r2SCAN meta-GGA predicts that Zn4GaAl [F-43m, #216] has a volume of 15.6 Å^3/atom.